DFT results

- SiO2 on Si0.5Ge0.5(001) strained to Si, Si dangling bond (backed by two Si and one Ge, a centre of the Pb family) near the interface, 0.9 Å into the Si0.5Ge0.5 from interface 1: HISS (remark: one site in one model; one charge is only metastable; the same calculation in HSE06 failed its lab check on Si and SiC) trap energy ET − EV for the +1/0 transition, with respect to the Si0.5Ge0.5 valence band -0.34 eV